First-principles data

SrMnSi, slab model of the (100) surface, thickness: approx. 10 Å, indexing: ordered cell, substitution: Ca for outermost Sr; r2SCAN meta-GGA; net spin moment: 0.85 Bohr magnetons per atom
RhPt3 (space group P4/mmm), Pd substituting for Pt (site 1 of 2), under +2.4% of biaxial strain in the (001) plane, 1 in 24; DFT-LDA (remark: doubtful: it includes the strain energy of another functional's geometry); substitution energy E_sub: 0.04 eV
In₈Ga₄Sb₅P₇ (space group C2); HISS+SOC (remark: doubtful: it includes the strain energy of another functional's geometry); enthalpy of mixing ΔH_mix from the P4̄m2 end members In₂GaP₃ and In₂GaSb₃: 55.54 meV atom⁻¹
BeZnSe₂ (space group P4̄m2), neutral Va_Zn, periodic cell with 32 atoms; TASK (remark: doubtful: the moment doesn't fit the electron count, so bands are partly filled on this k-mesh); theoretical largest spacing between adjacent energy levels near the Fermi level: 3.679 eV; theoretical energy separation between the highest filled and lowest empty states: 0.000 eV
La₄Fe₃CoSn₄N₄ (space group I4̄2m); SOGGA (remark: doubtful: it includes the strain energy of another functional's geometry); enthalpy of mixing ΔH_mix from the P4/nmm end members LaCoSnN and LaFeSnN: 10.17 meV atom⁻¹
AgAlS₂ (space group R3̄m); vdW-DF2 (remark: doubtful: it includes the strain energy of another functional's geometry); formation enthalpy: -0.88 eV atom⁻¹
HfRhAs, slab model of the (101̄0) surface, film thickness ~11 Å, plane indexed on the ordered lattice; rev-vdW-DF2; work function: 3.88 eV
Sn₂Pb₂HgSe₅ (space group Cm); MACE-MPA-0 (machine-learned potential); formation enthalpy: -0.42 eV atom⁻¹
HfZrCN (space group P3m1), (112̄0) surface plane, 8.0-Å-thick slab; r2SCAN+SOC; work function: 3.48 eV
tetragonal scheelite BiVO4 (space group I41/a), Zr substituting for Bi, 1 in 4; rSCAN; total spin magnetic moment of the cell: 1 μB; maximum local spin moment: 0.863 μB
Sc₂SnO₂ (space group I4/mmm), (100) surface plane, 7.1-Å-thick slab; SG4; surface energy σ: 0.84 J/m^2
MgLa₂InN (space group P4/mmm), Pb_Mg, substituted fraction x = 1/6; r2SCAN meta-GGA; density of states within about 0.4 eV of the Fermi energy: 0.347 states/eV per atom
PbC₂N₂S₂ (space group C2/c), neutral N_C, 28-atom cell, chemical potentials of the pure elements; AM05 (remark: doubtful: it includes the strain energy of another functional's geometry); formation enthalpy: 1.29 eV
3R-NbSe₂, Ta_Nb, Ta doping level: 8.33%; DFT-LDA (remark: doubtful: the cells may differ in a second way, such as a distortion that only some of them made, so their differences needn't come from the stated change); density of states within about 0.4 eV of the Fermi energy: 0.678 states/eV per atom
Hf₅C₄N (space group C2/m), Ti_Hf (site 1 of 3), substituted fraction x = 1/15; r2SCAN+D3(BJ); density of states within about 0.4 eV of the Fermi energy: 0.150 states/eV per atom
YAlN₂ (space group Pna2₁), (010) surface plane, 7.0-Å-thick slab; PET-OMat-S (machine-learned potential); surface energy σ: 1.36 J/m^2
Rb2Pt3Se4 (space group Fmmm), K substituting for Rb, 1 in 8; TASK; theoretical largest spacing between adjacent energy levels near the Fermi level: 1.678 eV; theoretical energy separation between the highest filled and lowest empty states: 1.678 eV
YZr₂Pt₉ (space group P4/mmm), neutral Va_Pt (site 1 of 4), 24-atom cell, chemical potentials of the pure elements; PET-OMat-S (machine-learned potential); formation enthalpy: 1.86 eV
Nb2Pt (space group I4/mcm), (101) surface, 12.0 Å film; DFT (PBEsol) (remark: doubtful: this method may have relaxed the cell to another structure than the given one); work function: 4.40 eV
Y₃Pd₃Ag₂ (space group P6₃/mcm), (101̄1) surface plane, 6.6-Å-thick slab; PET-OMAD-S (machine-learned potential); surface energy σ: 1.31 J/m^2
Ga₃Al₂P₄Sb (space group R3m); MACE-MPA-0 (machine-learned potential); incompressibility: 76 GPa
Hf2Ni2GaSb (space group I-42d); SevenNet-l3i5 (machine-learned potential); formation enthalpy: -0.65 eV atom⁻¹
NbW₃S₃Se₅ (space group Pm), neutral Nbᵢ, periodic cell with 24 atoms; optB88-vdW (remark: doubtful: the cells may differ in a second way, such as a distortion that only some of them made, so their differences needn't come from the stated change); density of states within about 0.4 eV of the Fermi energy: 0.307 states/eV per atom
V3B2 (space group P4/mbm), (100) surface, 11.4 Å film; DFT (PBEsol); surface energy σ: 4.32 J/m^2